{"formula": "free-standing (110) film of 7 cation layers cut from zinc blende (F-43m) GaN", "case": "indices based on a 4.5 × 4.5 × 4.5 Å unit cell, bare surfaces", "xc": "LDA on r2SCAN+rVV10 geometries", "remark": "not checked against measurements", "surface formation energy (mean of both faces) [J m-2]": 2.12, "excess energy over wurtzite bulk (P63mc) [meV per cation]": 553.8, "energy of the crystal that it was cut from relative to the bulk wurtzite (P63mc) phase [meV per cation]": 11.4, "magnitude of the vacuum-level offset between the two faces [eV]": 0.00}